DFT results

Crystal & Space group & System & Theory & Remark & Result \\
\hline
Ga4Te2SeS & P3m1 & +2.4% biaxial strain in the (0001) plane & PET-MAD-S 1.6+D3(BJ) (machine-learned potential) & without LO-TO splitting & ω_max(Γ) 300 cm^-1 \\
B2 TiZn & Pm-3m & - & SevenNet-l3i5 (machine-learned potential) & - & atomic volume 16 A^3/atom \\
ordered Hg0.5Zn0.5Te & P-4m2 & -4.5% [001] uniaxial strain & Stillinger-Weber (force field) & - & frequency of the lowest Γ-point optical mode (negative values denote imaginary frequencies) 62.95 cm^-1 \\
HfSn3O8 & C222 & (001)-plane biaxial strain: -1.5% & mBJ & doubtful & hole effective mass (harmonic mean over directions) 3.032 mₑ \\
NaLiLa2Se4 & P4/mmm & - & PET-OMAD-S (machine-learned potential) & - & bulk modulus B_0 46 GPa \\
TiSi (titanium monosilicide) & Fm-3m & - & TPSS & doubtful: it includes the strain energy of another functional's geometry & energy per atom referenced to the Cmmm structure 134.2 meV atom⁻¹ \\
Cu3PAs & P-6m2 & - & DFT-PBEsol & - & mean density of states in a window of roughly ±0.2 eV centred on E_F 0.752 states/eV per atom \\
Pb2TeS & P4/mmm & +5.4% shear strain between [110] and [001] & DFT-PBE & - & mean NN distance 3.160 Å; minimum first-shell distance around S 3.160 Å; maximum distance from S to its first-shell neighbors 3.161 Å \\